HfO₂ (Pca2₁), magnesium-on-hafnium substitution paired with a tantalum-on-hafnium substitution, charge -2, spin 1/2, about C1 symmetry, nucleus: Hf with 7 O at 1.98 to 2.27 Å, 3.88 Å from the atom with the most spin / HSE (remark: hardly checked against measurements for such a metal; the electron may be partly the host's own; the isotropic part lacks core polarization) / ¹⁷⁷Hf HFC principal value A_ii (lowest in magnitude) 5.57 MHz / hafnium-177 hyperfine interaction tensor eigenvalue with the middle absolute value 5.66 MHz / ¹⁷⁷Hf principal hyperfine coupling constant (largest in magnitude) 7.08 MHz